First-principles data

LDA gives Al substituting for Si in La2Si3O9 in P63/m, #176 (1 out of 6) an energy of substitution of 2.49 eV.

LDA predicts that Sb substituting for S (site 4 of 5) in a sheet of MoW2Nb2S10 (1 out of 20) (remark: doubtful: it includes the strain energy of another functional's geometry) has an energy of substitution of 2.72 eV.

r²SCAN predicts that Ti substituting for Zr (site 2 of 2) in Zr3Ta2C5 in C2/m (1 in 9) has an energy of substitution of 0.36 eV.

MACE-MPA-0 (machine-learned potential) predicts that Zn substituting for Al (site 2 of 5) in Al10TiNb in P312, #149 (1 out of 30) has an energy of substitution of 0.42 eV.